MgSi23 [Pm-3n, cubic] / r²SCAN / Pugh ratio (K/G) 1.63 / longitudinal sound velocity 8.37 km s⁻¹ / transverse acoustic velocity 4.86 km s⁻¹ / average speed of sound 5.40 km s⁻¹ / T_Debye 573 K / minimum lattice thermal conductivity 1.3 W/(m K)